First-principles data

Crystal & Case & Method & Remark & ¹⁷O NMR quadrupolar coupling parameter C_Q [MHz] & Asymmetry parameter η of the electric field gradient tensor \\
\hline
amorphous InGaZnO_x (In/Ga/Zn molar ratio 4/1/1) & O atom (bonded to 3 In; to 4 In without the defect; 2.60 Å from the defect) at an O vacancy (charge +2; the missing O was bonded to 4 In; nearest metals In at 2.2 Å, In at 2.4 Å, In at 2.5 Å, In at 2.7 Å and In at 3.6 Å) & r2SCAN meta-GGA & such values missed their lab check; a learned potential made the glass & 3.45 & 0.36 \\